TiPtSe₄ (titanium platinum selenide) [P3̄m1], -2% (0001) biaxial strain
functional: rev-vdW-DF2
strain normal to the (0001) plane: 2.523 %

WSSe [P3m1], +2.4% (0001) biaxial strain
functional: PBE+D3(BJ)
strain normal to the (0001) plane: -0.823 %

Sc2Ge2Te5 [P-3m1], +3% biaxial strain in the (0001) plane
functional: rev-vdW-DF2
strain normal to the (0001) plane: -2.176 %

TaSiC₂ [P3m1], +1% (0001) biaxial strain
functional: PBEsol
strain normal to the (0001) plane: -0.743 %

w-BN [P63mc], +1.2% biaxial strain in the (0001) plane
functional: PBE
strain normal to the (0001) plane: -0.138 %

wurtzite InAs [P6₃mc], -3% (0001) biaxial strain
functional: PBE
strain normal to the (0001) plane: 1.633 %

Ta2Nb2CN3 [P3m1], +1% biaxial strain in the (0001) plane
functional: PBE
strain normal to the (0001) plane: -0.511 %

Ni-Al compound NiAl₆ [R3̄m], -2.4% (0001) biaxial strain
functional: PBEsol
strain normal to the (0001) plane: 1.651 %

Ni3SO6 [R3], -0.75% biaxial strain in the (0001) plane
functional: PBE
remark: not the ground state
strain normal to the (0001) plane: 0.431 %

Au-Cu-Sn compound AuCuSn₂ [R3], -1% (0001) biaxial strain
functional: r2SCAN
strain normal to the (0001) plane: 0.712 %

Ta₄AlC₃ MAX phase, +1.2% (0001) biaxial strain
functional: r2SCAN
strain normal to the (0001) plane: -0.832 %

rhombohedral BiFeO₃, -1.5% (0001) biaxial strain
functional: PBE
remark: not the ground state
strain normal to the (0001) plane: 0.878 %

alpha-GeTe [R3m], +1% biaxial strain in the (0001) plane
functional: PBEsol
strain normal to the (0001) plane: -0.908 %

ZrTe2 [P-3m1], +1.5% biaxial strain in the (0001) plane
functional: PBE+D3(BJ)
strain normal to the (0001) plane: -0.692 %

Nb₅Al₂C₃ (niobium aluminum carbide) [R3̄m], +0.75% (0001) biaxial strain
functional: PBEsol
strain normal to the (0001) plane: -0.572 %

Al₂SeS [P6̄m2], +2.25% (0001) biaxial strain
functional: PBE+D3(BJ)
strain normal to the (0001) plane: -1.251 %

Hf₅NbN₆ (hafnium niobium nitride) [P3̄m1], +1% (0001) biaxial strain
functional: r2SCAN
strain normal to the (0001) plane: -0.836 %

WSnS₃Se [P3m1], +2% (0001) biaxial strain
functional: PBE+D3(BJ)
strain normal to the (0001) plane: -2.255 %

Ti₂W₂AlC₃ (titanium tungsten aluminum carbide) [P3m1], +0.5% (0001) biaxial strain
functional: r2SCAN
strain normal to the (0001) plane: -0.330 %

ZnGeTi₂O₆ [R3], -1% (0001) biaxial strain
functional: r2SCAN
strain normal to the (0001) plane: 1.976 %

PtTe [R-3m], +1% biaxial strain in the (0001) plane
functional: PBE+D3(BJ)
strain normal to the (0001) plane: -1.248 %

Co₇Ge₄ (cobalt germanide) [P6̄m2], +1.5% (0001) biaxial strain
functional: LDA
strain normal to the (0001) plane: -1.075 %

CdZnO2 [P3m1], +4.5% biaxial strain in the (0001) plane
functional: PBE
strain normal to the (0001) plane: -4.594 %

Hf₃P₂S₃ [P6̄2m], -3% (0001) biaxial strain
functional: PBE
strain normal to the (0001) plane: 1.574 %

Nb₃MoO₆ (niobium molybdenum oxide) [R3], +0.5% (0001) biaxial strain
functional: r2SCAN
strain normal to the (0001) plane: -0.459 %

Ti3CN2 [P-3m1], +1% biaxial strain in the (0001) plane
functional: PBE
strain normal to the (0001) plane: -0.566 %

Pt₃S₄Se₂ [P3̄m1], -1.5% (0001) biaxial strain
functional: rVV10
strain normal to the (0001) plane: 2.771 %

CdZn₂S₃ (cadmium zinc sulfide) [P3m1], -1.6% (0001) biaxial strain
functional: PBEsol
strain normal to the (0001) plane: 1.128 %

ZrTiS₂Se₂ [P3m1], -1.5% (0001) biaxial strain
functional: PBE+D3(BJ)
strain normal to the (0001) plane: 0.946 %

Co₃Zn₂O₈ (cobalt zinc oxide) [P6₃mc], +1% (0001) biaxial strain
functional: r2SCAN
strain normal to the (0001) plane: -1.062 %

CdHgZnS3 [P3m1], -2.4% biaxial strain in the (0001) plane
functional: PBEsol
strain normal to the (0001) plane: 2.024 %

InGa₃N₃Sb [P3m1], -1.6% (0001) biaxial strain
functional: rVV10
strain normal to the (0001) plane: 0.400 %